Calculated properties

With HSE06, we obtain for Mn6N2SiZn in P4/mmm a total magnetic moment per atom of 1.57 Bohr magnetons per atom. With HSE06, we obtain for tin niobate in C2/c (uniaxial strain ∥ [100]: -1.2%) a calculated smallest valence-to-conduction band gap at the same k-point of 2.621 eV. With r2SCAN, we obtain for HfInPd2 in P4/mmm (biaxially strained by +1.6% in the (001) plane, cell otherwise fixed) (remark: without LO-TO splitting) an ω_max(Γ) of 158 1/cm. Calculations on CaMgAg4Si2S8 in Amm2 with PET-OMat-S (machine-learned potential) yield a formation energy per atom of -0.72 eV per atom. With r2SCAN, we obtain for Pd2RuSi4Zr in Pm a formation energy per atom of -0.50 eV per atom. With r2SCAN, we obtain for Hg5SeTe4 in I-4m2 a mean atomic volume of 34.4 A^3/atom. With PBEsol, we obtain for HgSeTeZn in Pmm2 a formation energy per atom of -0.32 eV per atom. As measured, K0.5Bi0.5TiO3 (alloy, P4mm) has an optical gap of 3.01 eV (ceramic, direct-gap Tauc plot, UV-visible Tauc plot). With MVS, we obtain for BiKO6Ti2 in R3 a calculated bandgap of 3.09 eV. Calculations on Al3Bi7In2Tl2 in R3m with PBEsol yield a formation energy per atom of 0.15 eV per atom. Calculations on CrN5Zr4 in R-3m with PBEsol yield a total magnetic moment per atom of 0.19 Bohr magnetons per atom. With HSE06, we obtain for AuFe in P4/mmm (remark: doubtful: it includes the strain energy of another functional's geometry) a formation energy per atom of -0.05 eV per atom. With M05-2X, we obtain for Cl5RbZn2 in C2 a calculated bandgap of 8.35 eV.